ordered Si0.1Ge0.9 (Imm2) / r2SCAN / theoretical energy band gap 0.5 eV
quartz (silica) (P3221) / HSE06 / theoretical energy band gap 7.5 eV; vs lab value: band gap 9.0 eV (quartz, approximate)
As2Ga3P (P3m1), P3m1 ordering, 33% unlike pairs / HSE06@PBE / theoretical energy band gap 1.2 eV
CoCuNiSn (P21/m), -0.75% uniaxial strain parallel to [001] / PBE / theoretical energy band gap 0.0 eV
ordered Sn0.2Si0.8 (Cm), (010)-plane biaxial strain: +1%, cell clamped out of plane / HSE06@PBE (remark: doubtful: the k-points may have missed a band edge, or a crossing of bands) / theoretical energy band gap 0.8 eV
GeN2OSi (P21) / GW (G0W0@PBE) / theoretical energy band gap 5.7 eV
ordered AlAs0.5Sb0.5 (P3m1), under biaxial strain of +2% in the (0001) plane / PBE / theoretical energy band gap 0.2 eV
GaInS3, freestanding sheet / HSE03 / theoretical energy band gap 1.6 eV